We ran HSE06 on r2SCAN+rVV10 geometries on o-HfO₂ (Pca2₁, polar) ((001) film at 0% in-plane biaxial strain, single-domain switching via the tetragonal structure) and found that its calculated bandgap energy (at the transition state) is 6.5 eV.
When Ca:ZrO₂ in the antipolar Pbca phase, 3.12 cation% Ca, with compensating V_O on 1.56% of O sites (epitaxially strained to the (001) plane of the polar phase at -2% biaxial strain, in its own lowest-energy orientation, single Zr₃₁CaO₆₃ SQS) is calculated with HSE06 on r2SCAN+rVV10 geometries (remark: not checked against measurements), the calculated bandgap energy (counting any defect levels) is 5.2 eV.